{"compound": "TiTa2Nb3", "space_group": "P4/mmm", "system": "+3% uniaxial strain along [110]", "method": "HISS", "remark": "doubtful: it relaxed to a cell whose proportions differ from the given one's by over 8%", "lowest Γ-point phonon frequency excluding acoustic modes (imaginary reported as negative) [1/cm]": 55.27}